At the r2SCAN level, a Zn atom (bonded to 4 O; 3.41 Å from the defect) at interstitial H (charge +1; as a hydroxyl; nearest metals Zn at 2.4 Å, In at 2.5 Å, Zn at 2.5 Å, In at 2.6 Å and Zn at 2.7 Å) in amorphous phase of In-Ga-Zn-O with 1:1:4 cation stoichiometry (remark: such values missed their lab check; a learned potential made the glass; includes a lasting rearrangement of the glass) shows a C_Q(⁶⁷Zn) of -8.8 MHz and a η (EFG) of 0.81.
According to r2SCAN, a Zn atom (bonded to 4 O; 3.81 Å from the defect) at an O vacancy (charge 0; the missing O was bonded to 1 In and 3 Zn; nearest metals Zn at 1.6 Å, In at 1.6 Å, Zn at 2.2 Å, Zn at 2.8 Å and In at 3.3 Å) in amorphous In-Zn oxide (In:Zn = 1:2) (remark: such values missed their lab check; a learned potential made the glass; it may ionize in a larger cell) has a C_Q(⁶⁷Zn) of -10.8 MHz and a η (EFG) of 0.67.
According to HSE06 on r²SCAN geometries, a Zn atom (bonded to 4 O; 3.44 Å from the defect) (the higher in coupling of 2 such) at an O vacancy holding two H (charge +2; as one H on metal and a hydroxyl; the missing O was bonded to 2 Ga and 1 Zn; nearest metals Zn at 1.7 Å, Ga at 1.8 Å, Ga at 3.0 Å, Ga at 3.1 Å and Ga at 3.6 Å) in amorphous Ga-Zn oxide (Ga:Zn = 1:1) (remark: such values missed their lab check; a learned potential made the glass; includes a lasting rearrangement of the glass) has a C_Q(⁶⁷Zn) of 23.1 MHz.
According to HSE06 on r²SCAN geometries, a Zn atom (bonded to 4 O; 3.69 Å from the defect) at an O vacancy (charge 0; the missing O was bonded to 2 Ga and 1 Zn; nearest metals Ga at 1.5 Å, Ga at 1.5 Å, Zn at 2.1 Å, Zn at 3.0 Å and Zn at 3.4 Å) in amorphous Ga-Zn oxide (Ga:Zn = 1:5) (remark: such values missed their lab check; a learned potential made the glass) has a C_Q(⁶⁷Zn) of 26.5 MHz.
At the r2SCAN level, a Zn atom (bonded to 4 O; 3.09 Å from the defect) at an O vacancy with one H 2.4 Å away (charge -1; as H on metal; the missing O was bonded to 3 In and 1 Ga; the metals nearest to the vacant site are Ga at 1.4 Å, In at 1.9 Å, In at 2.1 Å, In at 2.5 Å and Ga at 3.4 Å) in glassy InGaZnO4 (remark: such values missed their lab check; a learned potential made the glass; it may ionize in a larger cell; metals trap two of the electrons, and in HSE06 such forms are almost never as stable as charge +1) shows a C_Q(⁶⁷Zn) of -17.1 MHz and a η (EFG) of 0.60.
At the LAK on r²SCAN geometries level, a Zn atom (bonded to 3 O and 1 H; to 4 O without the defect; 1.76 Å from the defect) at an O vacancy holding two H (charge +2; as one H on metal and a hydroxyl; the missing O was bonded to 2 In and 2 Zn; nearest metals Zn at 1.9 Å, Zn at 1.9 Å, In at 2.6 Å, In at 2.9 Å and Zn at 3.3 Å) in amorphous InZnO_x (In/Zn = 1/5) (remark: such values missed their lab check; a learned potential made the glass) shows a C_Q(⁶⁷Zn) of 22.5 MHz.
According to LAK on r²SCAN geometries, a Zn atom (bonded to 4 O; 3.44 Å from the defect) at interstitial H (charge -1; as a hydroxyl; nearest metals Ga at 2.3 Å, Zn at 2.4 Å, Ga at 2.6 Å, Ga at 2.7 Å and Zn at 2.8 Å) in amorphous GaZnO_x (Ga/Zn = 1/2) (remark: such values missed their lab check; a learned potential made the glass; it may ionize in a larger cell; metals trap two of the electrons, and in HSE06 such forms are almost never as stable as charge +1) has a C_Q(⁶⁷Zn) of 18.3 MHz.
At the r2SCAN level, a Zn atom (bonded to 4 O at 1.97 to 2.11 Å) in amorphous phase of In-Ga-Zn-O with 2:1:3 cation stoichiometry (defect-free, quenched sample 3) (remark: such values missed their lab check; a learned potential made the glass) shows a C_Q(⁶⁷Zn) of 22.0 MHz and a η (EFG) of 0.23.
At the r2SCAN level, a Zn atom (bonded to 3 O at 1.86 to 1.98 Å) in amorphous InZnO_x (In/Zn = 1/3) (defect-free, quenched sample 7) (remark: such values missed their lab check; a learned potential made the glass) shows a C_Q(⁶⁷Zn) of 44.6 MHz and a η (EFG) of 0.66.
At the r2SCAN level, a Zn atom (bonded to 3 O; to 4 O without the defect; 2.88 Å from the defect) at an O vacancy holding one H (charge -1; as H on metal; the missing O was bonded to 1 Ga and 3 Zn; nearest metals Zn at 1.5 Å, Ga at 1.7 Å, Zn at 2.0 Å, Zn at 2.3 Å and Ga at 3.4 Å) in amorphous phase of In-Ga-Zn-O with 1:3:6 cation stoichiometry (remark: such values missed their lab check; a learned potential made the glass; metals trap two of the electrons, and in HSE06 such forms are almost never as stable as charge +1) shows a C_Q(⁶⁷Zn) of 47.3 MHz and a η (EFG) of 0.28.